Computed values

Task: estimate the r²SCAN with HSE06 band edges result for a VN/InGaAs2(110) Schottky junction (remark: this method failed a lab check: a barrier's change between two contacts on one III–V crystal; this method failed a lab check: a barrier's change between two nitrides or other such compounds on Si or Ge).
Answer: Schottky barrier to the conduction band -0.0216 eV and Schottky barrier to the valence band 0.541 eV

Task: estimate the r²SCAN+rVV10 with HSE06 band edges result for the PtGe2(010)/AlN(10-10) contact (remark: this method failed a lab check: a barrier's change between two metals on one substrate).
Answer: Schottky barrier to the conduction band 2.98 eV and Schottky barrier to the valence band 2.67 eV

Q: What does r²SCAN+rVV10 with HSE06 band edges give for the HgIn(10-14)/hexagonal GaN(10-10) contact (remark: this method failed a lab check: a barrier's change between two metals on one substrate)?
A: The Schottky barrier to the conduction band is 1.22 eV and the Schottky barrier to the valence band is 1.98 eV.

Q: What does r²SCAN+rVV10 with HSE06 band edges give for I41/amd MoB(001) on P42/mnm ZnF2(100) (remark: this method failed a lab check: a barrier's change between two metals on one substrate)?
A: The Schottky barrier to the conduction band is 1.60 eV and the Schottky barrier to the valence band is 4.55 eV.

Task: estimate the r²SCAN with HSE06 band edges result for TiN on AlP(001) (remark: this method failed a lab check: a barrier's change between two contacts on one III–V crystal; this method failed a lab check: a barrier's change between two nitrides or other such compounds on Si or Ge).
Answer: Schottky barrier to the conduction band 0.836 eV and Schottky barrier to the valence band 1.42 eV

Task: estimate the r²SCAN+rVV10 with HSE06 band edges result for P-3m1 PtSe2(0001) on Fm-3m Li2Te(111) (remark: this method failed a lab check: a barrier's change between two metals on one substrate).
Answer: Schottky barrier to the conduction band 2.64 eV and Schottky barrier to the valence band 0.280 eV

Q: What does r²SCAN+rVV10 with HSE06 band edges give for monolayer MoSSe (Se side down) on Ti3C2Cl2 (remark: this method failed a lab check: a barrier's change between two contacts, against spectra)?
A: The Schottky barrier to the conduction band is 0.999 eV and the Schottky barrier to the valence band is 0.948 eV.

Task: estimate the r²SCAN+rVV10 with HSE06 band edges result for the Ti3AlN(110)/c-BN(110) contact (remark: this method failed a lab check: a barrier's change between two metals on one substrate).
Answer: Schottky barrier to the conduction band 2.94 eV and Schottky barrier to the valence band 2.85 eV